Computed values

## Ti9Al4Ga2 [Cm, No. 8]
N12 results
electronic density of states near the Fermi level (within about 0.4 eV): 1.024 states/eV per atom
max. atomic spin moment m_s: 0.006 Bohr magnetons